Simulation summary

ordered Sc0.8In0.2N [Immm, no. 71] (biaxial ε_∥ = +1.5%, (100) plane) was studied in PBEsol, where its lattice constant a equals 3.175 Å, its lattice constant b equals 4.579 Å, its lattice constant c equals 16.15 Å, its density equals 5.158 g/cm³, its mean distance to the nearest neighbour equals 2.236 Å and its shortest distance from N to its first shell of neighbours equals 2.207 Å.